Simulation summary

compound  symmetry  case  theory  substitution energy [eV]
Hf3InN4  Pm-3m  Zr substituting for Hf, 1 in 24  SevenNet-0 (machine-learned potential)  0.04